First-principles data

crystal; symmetry; system; method; remark; result
OH-terminated amorphous HfO2 (6.7 OH nm⁻²); -; "reaction O-[C6H11]* + Hf(NMe2)4 → O-Hf(NMe2)3* + [C6H11]NMe2 (Hf(NMe2)4 = tetrakis(dimethylamido)hafnium) at a full inhibitor layer of 3-hexyne (bound by hexyne + H* → C6H11*; 2.5 per nm²), less one molecule per cell,, 1.19 nm² supercell"; optB88-vdW//r2SCAN+rVV10; "not checked against measurements; one patch of a glass that a learned potential made"; ΔE, separated reactants → adsorbed products -1.77 eV
clean Si(111)-2×2 with adatoms; -; "band of the Si-Si stretch of SiH3 bonded to Si (mixed with the motion of the slab's own bonds; 2 modes per cell) at the reacting site after the step Si2H6(g) → SiH3* + SiH3* (at an adatom and the nearest rest atom (bare Si and bare Si)), 1.5 nm² cell"; rev-vdW-DF2; the product may have lower forms; mean internuclear distance r of the bonds taking part in the stretch 2.357 Å
gaseous isopropoxodimethylaluminium dimer ([AlMe2(OiPr)]2); -; "C atom (bonded to 3 H and Al; one of 4 alike), molecule in isolation"; PBEsol ΔSCF on r2SCAN+rVV10 geometries; its lab check passed, but lacked some of these elements; "EB(C 1s) (E_vac = 0, calibrated to one experimental line) 289.01 eV; shift in C 1s core ionisation energy relative to carbon attached to 4 H in CH4 gas -1.83 eV"
gas-phase electron-impact dissociative ionization e + Ge(SiH3)4 → Ge(SiH3)3⁺ + SiH3 + 2e; -; -; r2SCAN-D4//ωB97X-D3(BJ); not checked against measurements; 0 K thermochemical limit for the reaction 10.01 eV
MoSi2; I4/mmm, tetragonal; neutral missing molybdenum atom (V_Mo); DFT-r2SCAN; "not checked against measurements; may not be converged with the cell's size"; formation energy relative to bulk Mo 3.99 eV
the gas-phase dissociation Cu(nacnac)(CO) → Cu(nacnac) + CO; -; nacnac: N,N'-dimethyl-2,4-pentanediiminato; ωB97M-V//ωB97X-D3(BJ); not checked against measurements; bond strength (BDE, 0 K) 1.21 eV
OH-terminated amorphous TiO2 (4.1 OH nm⁻²); -; dichlorobis(cyclopentadienyl)hafnium adsorbed, 1.46 nm² supercell; transition-state theory on HSE06-D3(BJ)//r2SCAN+rVV10; "not checked against measurements; one patch of a glass that a learned potential made"; "Arrhenius activation energy for molecular desorption (250 °C) 1.53 eV; log10[k_des,mol (s⁻¹)] at 150 °C 0.7; log10[k_des,mol (s⁻¹)] at 250 °C 4.2; log10[k_des,mol (s⁻¹)] at 350 °C 6.5; log10[k_des,mol (s⁻¹)] at 450 °C 8.2"
O dangling bond (backed by one Ge) near the interface of GeO2 on Ge(001); -; at a depth of 5.0 Å in amorphous GeO2 from interface 2; TASK; "one site in one model; one charge is only metastable; the same calculation in HSE06 missed its lab check"; thermodynamic transition level ε(0/-1) relative to the Ge valence band maximum -0.51 eV
CCN_ad → CN_ad + Cad step on the Si-terminated IrSi(011) slab (bulk cell with b < a < c); -; -; harmonic transition-state theory on r2SCAN+rVV10//rev-vdW-DF2; the same calculation in rev-vdW-DF2 missed its lab check on barriers; "log10(kf/s⁻¹) at 200 °C -5.0; log10(kf/s⁻¹) at 300 °C -1.9; log10(kf/s⁻¹) at 400 °C 0.3; log10(k_rev/s⁻¹) at 300 °C, per site at unit coverages 3.7"
two-atom system of uncharged Rb and Pt in free space; -; lowest state identified, spin-unrestricted SCF; scalar-relativistic r2SCAN; -; "expectation value of the total spin-squared operator S² at r = 1.4 Å 0.76; expectation value of the total spin-squared operator S² at r = 1.5 Å 0.76; expectation value of the total spin-squared operator S² at r = 1.6 Å 0.76; expectation value of the total spin-squared operator S² at r = 1.8 Å 0.76; expectation value of the total spin-squared operator S² at r = 2 Å 0.76; expectation value of the total spin-squared operator S² at r = 2.2 Å 0.75"
bare TiN (100) substrate; -; "C atom (bonded to O and Mo; one of 5 alike) of intact adsorbed Mo(CO)6, 0.86 nm⁻² coverage"; r2SCAN ΔSCF on r2SCAN+rVV10 geometries; not checked against measurements; initial-state part of the C 1s shift (relative to C bonded to O and Mo in gaseous hexacarbonylmolybdenum, after adding the adsorbate-free surface's work function) -1.16 eV
cuprite (Cu2O); -; copper-site aluminum (Al_Cu); DFT-HSE06; spin-orbit coupling matters here, and is left out; "(+/0) CTL above the VBM 1.17 eV; (+/0) CTL below the CBM 0.86 eV"
Cu in place of one Ni atom 3.3 Å below the Ni/Si-terminated NiSi(010) surface; -; axes b < a < c; BEEF-vdW on rescaled rev-vdW-DF2 geometries; the same calculation in rev-vdW-DF2 missed its lab check on pure metals; "ΔE for host + Cu(s) → host with Cu replacing one Ni + Ni(s, ferromagnetic) 1.27 eV; energy of segregation from the corresponding site 5.0 Å deep to this site (negative if favorable) -0.02 eV"
S substituting for Si at the metastable form of the coincidence interface of tetragonal MoSi2(110) with O-terminated α-quartz SiO2(0001); -; one solute atom per 1.59 nm², matched at 9:7 surface cells, rotated by 19°, SiO2 strained by 4.4% and 4%; RPBE; "the same calculation in r2SCAN missed its lab check; an idealized interface, with no sites tried inside the SiO2; the partner has distorted; the clean interface may be only metastable; the conductor would break within itself first; the fracture surfaces are metastable; the bare oxygen-rich face may have a lower form"; Rice-Wang change in work of separation per solute atom, solute on the MoSi2 fracture surface (negative if embrittling) -1.17 eV
a-WO3 with 4.1 OH/nm² (W native oxide model); -; reaction O-H* + Hf(OtBu)4 → O-Hf(OtBu)3* + tBuOH (Hf(OtBu)4 = tetrakis(tert-butoxo)hafnium), 1.46 nm² surface unit cell, gas-phase pressure of 10 Pa; transition-state theory on rev-vdW-DF2//r2SCAN+rVV10; "not checked against measurements; an upper limit; one patch of a glass that a learned potential made"; "Arrhenius activation energy of the gaseous product's desorption step, 250 °C 1.09 eV; log10 k_des (k_des in s⁻¹) for the gaseous product at 250 °C 8.4"
bare Cu(111) surface; -; ordered monolayer of the carboxylic acid C12H22O2 (R-COOH → RCOO* + ½ H2, R = undec-10-enyl), 4.55 molecules/nm², 1 per cell; optB88-vdW on rev-vdW-DF2 geometries; "this kind of calculation missed its lab check; such changes were mostly too negative; noisy by about 0.05 eV"; work function change upon coating -0.64 eV